## Mo$_9$Ge in P$\bar{4}$m2
r2SCAN meta-GGA results
formation energy: 0.0 eV per atom

## Ga$_3$CrTe$_6$ in P2$_1$/m
r2SCAN+rVV10 results
formation energy: -0.4 eV per atom

## Sr$_3$Ni$_8$B$_8$ in P$\bar{1}$
r2SCAN meta-GGA results
formation energy: -0.3 eV per atom

## MgHf2Ta2C2 in Cm
r2SCAN meta-GGA results
formation energy: -0.6 eV per atom

## Co$_3$ZnAl$_2$ in P4/mmm
DFT (PBEsol) results
formation energy: -0.4 eV per atom

## Lu2FeCoC2 in P42/mcm
r2SCAN meta-GGA results
formation energy: -0.4 eV per atom

## Cu$_2$MoO$_3$ in P2$_1$
r2SCAN meta-GGA results
formation energy: -1.3 eV per atom

## MgBe5P4 in P2/m
r2SCAN meta-GGA results
formation energy: -0.4 eV per atom

## La2Ni2Se5 in P21/m
r2SCAN+rVV10 results
formation energy: -1.4 eV per atom

## BiGeRuO$_7$ in P2$_1$
r2SCAN+rVV10 results
formation energy: -1.2 eV per atom

## Mg3GeO5 in Pmma
r2SCAN meta-GGA results
formation energy: -2.6 eV per atom

## Nb$_7$O$_{17}$ in C2/c
r2SCAN meta-GGA results
formation energy: -2.9 eV per atom

## MoNi3As3 in Pmm2
r2SCAN+rVV10 results
formation energy: -0.3 eV per atom

## InSbO$_3$ in C2
r2SCAN+rVV10 results
formation energy: -1.6 eV per atom

## W$_4$Si in I4/m
r2SCAN meta-GGA results
formation energy: 0.0 eV per atom

## K4Ag4BrF15 in Cm
r2SCAN meta-GGA results
formation energy: -1.9 eV per atom